Task: estimate the ωB97X-D3(BJ) result for gaseous Co(SiCl3)(CO)2⁻ (doublet, anion of: dicarbonyl(trichlorosilyl)cobalt).
Answer: d(Co–Si) 2.273 Å, Co–C interatomic distance (central atom to ligand) 1.787 Å, C-Co-C bond angle 135 deg and C-Co-Si bond angle 112 deg

Task: estimate the ωB97X-D3(BJ) result for the gas-phase silylation CoCp(CO)2 + SiH4 → Co(SiH3)(CO)2 + CpH (remark: a ground state's spin is unsure).
Answer: r_Co–Si (new bond in product 1) 2.38 Å, Mayer bond order of the first product's new cobalt–silicon bond 0.85 and charge on Co in the first product from Hirshfeld population analysis 0.11 e